Calculated properties

Calculations on ordered HgSe₀.₂Te₀.₈ (space group I4̄m2) (+5.4% shear strain between [001] and [110]) with DFT-LDA yield an elastic strain energy of 6.191 meV atom⁻¹ and a shear component of the stress tensor of 1.132 GPa.